Task: estimate the PW6B95-D3(BJ)//ωB97X-D3(BJ) result for the gas-phase protolysis MoCp(CO)2(NO) + HI → MoI(CO)2(NO) + CpH (remark: the same calculation in ωB97M-V missed its lab check on activation energies; the saddle lies below the separated products).
Answer: activation enthalpy at 298 K (from separated reactants, singlet path) 88.4 kJ/mol

Task: estimate the r2SCAN-D4//PBE0-D3(BJ) result for the gas-phase reaction SbH2(iPr) → SbH + C3H8 (remark: not checked against measurements; the products need a change of spin).
Answer: activation enthalpy at 298 K (one step) 162.4 kJ/mol

Task: estimate the CCSD(T)//PBE0-D3(BJ) result for the gas-phase reaction SiH2(NHtBu)2 → SiH(NHtBu) + tBuNH2 (remark: not checked against measurements).
Answer: activation enthalpy at 298 K (one step) 292.4 kJ/mol

Q: What does PBE0-D3(BJ)//ωB97X-D3(BJ) give for the protolysis reaction TiI4(g) + (CH3)2NNH2(g) → Ti(CH3N(CH3)NH)I3(g) + HI(g) (remark: the same calculation in ωB97M-V missed its lab check on activation energies; the saddle lies below the separated products)?
A: The activation enthalpy at 298 K (from separated reactants, singlet path) is -15.3 kJ/mol.

Q: What does PBE0-D3(BJ) give for the gas-phase reaction AlHMe2 + HF → AlHMeF + CH4 (remark: not checked against measurements; the reactants first form a complex; the barrier from the reactants' complex may be much higher)?
A: The activation enthalpy at 298 K (one step, from separated reactants) is -31.1 kJ/mol and the activation entropy at 298 K and 1 bar (one step, from separated reactants) is -139 J/(mol K).

Task: estimate the CCSD(T)//PBE0-D3(BJ) result for the gas-phase reaction Ge(OMe)4 + HF → GeF(OMe)3 + MeOH (remark: not checked against measurements; the barrier from the reactants' complex may be much higher).
Answer: activation enthalpy at 298 K (one step, from separated reactants) 30.0 kJ/mol

Task: estimate the ωB97M-V//ωB97X-D3(BJ) result for the gas-phase silylation reaction NbF5 + Si2Cl6 → Nb(SiCl3)F4 + SiCl3F (remark: not checked against measurements).
Answer: activation enthalpy at 298 K (from separated reactants, singlet path) 118.0 kJ/mol

Task: estimate the ωB97M-V//ωB97X-D3(BJ) result for the gas-phase reaction MoCl5 + Si(NH2)(OSiH3)3 → Mo(NHSi(OSiH3)3)Cl4 + HCl (second reactant: a molecular model of an amino group on oxide; surface modeled: silicon oxynitride) (remark: not checked against measurements).
Answer: activation enthalpy at 298 K (from separated reactants, doublet path) 5.4 kJ/mol

Q: What does PBE0-D3(BJ)//ωB97X-D3(BJ) give for the homogeneous gas reaction WCl6 + H → WCl5 + HCl (abstraction by H) (remark: the same calculation in ωB97M-V missed its lab check on activation energies; a lower saddle may exist; strong spin-orbit coupling is left out)?
A: The activation enthalpy at 298 K (from separated reactants, doublet path) is -5.9 kJ/mol.

Task: estimate the CCSD(T)//PBE0-D3(BJ) result for the gas-phase reaction In(OtBu)3 → In(OH)(OtBu)2 + Me2C=CH2 (remark: not checked against measurements).
Answer: activation enthalpy at 298 K (one step) 250.5 kJ/mol

Q: What does PBE0-D3(BJ) give for the gas-phase reaction BMe2(NEt2) → BMe2(NHEt) + C2H4 (remark: not checked against measurements)?
A: The activation enthalpy at 298 K (one step) is 338.9 kJ/mol and the activation entropy at 298 K and 1 bar (one step) is 0 J/(mol K).

Task: estimate the ωB97M-V//PBE0-D3(BJ) result for the gas-phase reaction SnI4 + HF → SnFI3 + HI (remark: not checked against measurements; the barrier from the reactants' complex may be much higher).
Answer: activation enthalpy at 298 K (one step, from separated reactants) 87.5 kJ/mol, Gibbs energy of activation at 298 K and 1 bar (one step, from separated reactants) 125 kJ/mol, Gibbs energy of activation at 500 K and 1 bar (one step, from separated reactants) 151 kJ/mol and Gibbs energy of activation at 700 K and 1 bar (one step, from separated reactants) 178 kJ/mol